First-principles data

Task: estimate the HSE06 ΔSCF on r2SCAN+rVV10 geometries result for a B atom (bonded to 3 Cl, and to O of the surface) of intact adsorbed BCl3 on α-quartz SiO2(10-10) with 7.6 vicinal ≡Si-OH per nm² (coverage = 0.76/nm2) (remark: its lab check passed, but had no case like this).
Answer: B 1s binding energy (referenced to the vacuum level of the adsorbate-free surface, calibrated to one measured line) 198.92 eV

Q: What does r2SCAN+rVV10 give for the band of the antisymmetric Hf-O stretch of OH bonded to three Hf (mixed with the antisymmetric Hf-O stretch of OH bonded to two Hf; one mode per cell) at the reacting site after the step O-H* + HfCl4 → O-HfCl3* + HCl on hydroxylated (001) surface of monoclinic HfO2 with 7.6 bridging OH groups per nm² (1.1 nm² per periodic cell) (remark: the product may have lower forms)?
A: The mean internuclear distance r of the bonds taking part in the stretch is 2.221 Å and the bond-parallel Cartesian force constant k∥ between the two bonded atoms is 3.9 eV/Å².

Q: What does DD-r2SCAN give for a B atom occupying a Ga lattice site next to a Li atom occupying a Ga lattice site in wurtzite GaN (spin state with total moment 1 μB for defect charge +1 and 0 μB for defect charge 0, metastable form of the defect at charge +1) (remark: the same atoms are lower as another defect)?
A: The ΔQ (+1/0) is 1.81 amu^½ Å and the largest single-atom relaxation between charge states +1 and 0 is 0.21 Å.

Q: What does PBEsol on r2SCAN geometries give for Cr on Zr's site in ZrC (Fm-3m) (remark: not checked against measurements)?
A: The solution energy of Cr relative to bulk Cr and bulk Zr is 3.61 eV.

Q: What does r²SCAN give for Mo2C (Pbcn) (ζ-Fe2N-type structure, axes a < c < b, in tension along [001], other stresses relaxed) (remark: past the first instability in r2SCAN)?
A: The min. Mo-C distance at max. stress (neighbors defined at zero strain) is 2.11 Å and the d_max(Mo–C) at peak stress over pairs that are neighbors at zero strain is 2.36 Å.

Q: What does HSE06 ΔSCF on r2SCAN+rVV10 geometries give for a surface O atom (bonded to Ga, and to Ti of the adsorbate; 0.8 Å above the adsorbate-free surface's top heavy atom) beside the adsorbed product of the step TiCl4 → TiCl3* + Cl* on bare β-Ga2O3(010) (coverage 0.73 per nm²) (remark: its lab check passed, but had no case like this; the surface is metastable, as it has a lower form; the product may have lower forms)?
A: The O 1s binding energy (referenced to the vacuum level of the adsorbate-free surface, calibrated to one measured line) is 536.77 eV and the O 1s BE shift from the substrate signal is 0.48 eV.

Q: What does rev-vdW-DF2 give for CH3F adsorbed on Al-terminated Ni2Al3(10-11) (remark: this method missed its lab check)?
A: The adsorbate binding energy (negative = attractive) is -0.36 eV and the formation energy taking CH4(g), HF(g) and H2(g) as reference states is 0.75 eV.

Q: What does rev-vdW-DF2 give for an ordered monolayer of the phosphonic acid C11H23O3P (R-PO(OH)2 → RPO3H* + ½ H2, R = undec-10-enyl) on bare (111)-oriented platinum surface (surface density 4.28 molecules per nm², 2 in each cell)?
A: The count of tail torsion angles in the gauche state is 0 per cell, the average number of bonds to the surface is 2 per molecule and the average O(molecule)–Pt(surface) bond distance is 2.19 Å.

Task: estimate the PBEsol on HSE06 geometries result for B on Al's site next to a vacancy of N in wurtzite AlN (P63mc) (charge 0, spin 1/2, about Cs symmetry, nucleus: Al with 3 N at 1.89 to 1.90 Å, 3.36 Å from the atom with the most spin).
Answer: quadrupole coupling constant CQ(²⁷Al) 8.46 MHz and N↑ − N↓ in the atom's Voronoi cell 0.061 electrons

Q: What does r2SCAN molecular dynamics give for the recoil ejection of F from the surface of HF-modified Si(100) (6.8 HF nm⁻² added to the bare p(2×2) buckled-dimer surface) (F recoil perpendicular to and away from the surface, outermost site, 1 F–Si surface bond, cell area 1.18 nm², 0 K) (remark: this method missed its lab check on differences between elements' cohesive energies; from the kinematics of one elastic head-on hit from behind, so not a sputtering threshold)?
A: The kinematic minimum of the He ion energy for producing the threshold recoil is 12.3 eV, the kinematic minimum of the Ne ion energy for producing the threshold recoil is 7.09 eV, the kinematic minimum of the Ar ion energy for producing the threshold recoil is 8.11 eV, the kinematic minimum of the Kr ion energy for producing the threshold recoil is 11.8 eV, the kinematic minimum of the Xe ion energy for producing the threshold recoil is 16.0 eV and the lowest primary electron energy able to impart the threshold recoil is 58.1 keV.

Q: What does r²SCAN give for O on As's site next to O on As's site in zinc-blende AlAs (F-43m) (charge +2, C2v symmetry, local vibrational mode: the 2nd highest of 10 found about its light atoms, shared by the defect's O and O) (remark: further local modes may be missing)?
A: The harmonic vibrational frequency is 472 cm^-1, the ω_harm (64-site cell, 1 k-point) is 474 cm^-1 and the harmonic frequency with ¹⁸O replacing ¹⁶O at both O sites of the defect is 455 cm^-1.

Task: estimate the PBEsol result for the band of the bend of OH bonded to two Al (the highest in wavenumber of 4 such; 4 modes per cell) at the reacting site after the step O-H* + MoF6 → O-MoF5* + HF on hydroxyl-terminated α-Al2O3(0001) (15.3 μ-OH/nm²) (1.4 nm² per periodic cell) (remark: not checked against measurements; the product may have lower forms).
Answer: out-of-plane IR intensity per cell 34 km/mol

Task: estimate the B3LYP-D4/C-PCM result for the intermediate in aqueous OH⁻ etching of the Si-N bond of SiF3-N(SiH3)2, a silicon nitride cluster model (no further explicit waters, etchant at 1 mol/L, associative path; at this point: adduct).
Answer: r(Si–N_leaving) 1.751 Å, Si–O distance to the incoming group 1.673 Å and angle between the newly formed bond and the leaving-group bond 124 deg

Q: What does RPBE//rev-vdW-DF2 give for transfer of an H atom from adsorbed Mo((CH3)3CN)2(N(CH3)2)2 to the Mo(321) surface, giving Mo(CH3C(CH2)(CH3)N)((CH3)3CN)(N(CH3)2)2* + H*, with 5.4 Si atoms per nm² already adsorbed (slab cell with a surface area of 1.67 nm²) (remark: the reactant is unbound in this method, so this means little)?
A: The forward activation barrier from the adsorbed reactant is 0.00 eV.

Q: What does r2SCAN + T-matrix give for an Au atom occupying a C lattice site in 3C-SiC (q = +2, spin S = 1/2) (remark: not checked against measurements; the defect's scattering is probably a little low; a charged defect's resonance can depend on the cell's size; leaves out scattering by the defect's spin or reorientation; rough, as its electronic state depends on the k-points; its structure depends on the supercell's size)?
A: The first (lowest) phonon-scattering resonance frequency, from phase shifts, whether sharp or broad is 1.5 THz.

Task: estimate the DD-r2SCAN result for a C atom occupying a Si lattice site next to a Ge atom occupying a Si lattice site in β-Si3N4 (spin state with total moment 1 μB for defect charge +1 and 0 μB for defect charge 0, metastable form of the defect at charge 0) (remark: one vibration describes it poorly; from an extrapolated curve; such barriers missed their lab check, and real ones can be far lower).
Answer: classical h⁺ capture barrier (CCD curve crossing, q_initial = 0) 0.04 eV and Marcus hole-capture barrier, q = 0 0.01 eV

Task: estimate the r2SCAN+rVV10 with HSE06 band edges result for interstitial Co in Al2SbAs (P-4m2) (an ordered alloy) (remark: a lower state may be missing; a further charge may be stable).
Answer: q_max (stable charge states) 1 e and minimum stable charge state 0.00 e

Task: estimate the DD-RSH-CAM result for a Se atom occupying an O lattice site in paratellurite (TeO2).
Answer: closest selenium–tellurium distance, charge state -2 2.45 Å and Se displacement from the ideal lattice site, charge state -2 0.42 Å

Task: estimate the harmonic transition-state theory on RPBE//rev-vdW-DF2 result for the reaction RuCp2* + O* → Ru(Cp)* + cyclo[CH(O)CHCHCHCH]* on Ru(10-15) (remark: an adsorbate's ring lies on the surface, and has nearly left its metal; only an estimate, as no saddle converged).
Answer: log10(k_rev/s⁻¹) at 300 °C, per site at unit coverages -9.9

Q: What does r2SCAN+rVV10 + harmonic transition-state theory on rescaled r2SCAN geometries and vibrations give for Cl(i) diffusion in Al2Pt (Fm-3m, no. 225) (stable configuration: substitutional Cl on the Pt sublattice plus the ejected Pt atom) (remark: not checked against measurements; the lowest interstitial has a host atom off its site, which may take a high barrier to reach; in the undisturbed crystal it would dissolve less, bind to vacancies much more strongly and perhaps move faster; an unconverged hop may be higher; reaching this path from the most stable site may cost more)?
A: The log10 diffusivity (m²/s, T = 100 °C) is -38.2, the log10 diffusivity (m²/s, T = 400 °C) is -24.3, the log10 diffusivity (m²/s, T = 800 °C) is -17.9, the activation energy for diffusion from the Arrhenius slope at 400 °C is 2.30 eV and the log₁₀ of the diffusivity prefactor in m²/s at 400 °C is -7.1.

Q: What does RPBE//r2SCAN+rVV10 give for the reaction H* + H* → H2(g) (recombinative desorption) at two bonded surface atoms (Ga-H and N-H) on otherwise clean GaN(10-10), with one Sc atom in the nearest like top site that isn't bonded to the site (1.32 nm² cell) (remark: not checked against measurements)?
A: The reaction energy with products at infinite separation is 1.60 eV, the ΔE_rxn (adsorbed products, before desorption) is 1.49 eV and the energy cost of desorbing the gaseous product from the surface is 0.11 eV.

Task: estimate the rev-vdW-DF2 result for the reaction MoBr4* + H* → MoBr3* + HBr* on Si-terminated tetragonal MoSi2(112) precovered with 7.3 H per nm² (1.24 nm² cell) (remark: this method missed its lab check on clean surfaces' barriers; the layer rearranges into a higher form than its reference, and a lower one may exist; only an estimate, as no saddle converged; the clean surface's value is doubtful).
Answer: coverage-induced shift of the transition-state energy from its clean-surface value, both relative to the gas phase 1.89 eV

Task: estimate the optB88-vdW on rev-vdW-DF2 geometries result for an ordered monolayer of the carboxylic acid C19H38O2 (R-COOH → RCOO* + H*, R = octadecyl, H* on a surface anion) on rutile GeO2, clean (110) surface (surface density 2.8 molecules per nm², 1 in each cell) (remark: not checked against measurements; sensitive to the slab's thickness).
Answer: ΔE_rxn per molecule (vs uncoated surface + gas, negative if favourable) -4.10 eV

Task: estimate the HSE06 result for an interstitial C defect in the near-interface region of an Al2O3/4H-SiC(0001) stack (0.7 Å into the amorphous Al2O3 from interface 1, the Si face, (0001), of 4H-SiC against Al2O3, bonded to 1 C + 3 Si at charge +2, bonded to 4 Si at charge -2) (remark: one site in one model; a metastable level; includes a wider rearrangement of the stack; its depth differs with its charge; this method missed its lab check; includes rebonding).
Answer: vertical (+1 → +2) level relative to the valence band maximum of 4H-SiC 1.15 eV, relaxation energy after the vertical transition from charge +1 to +2 1.71 eV and ΔQ (+2/+1) 3.7 amu^½ Å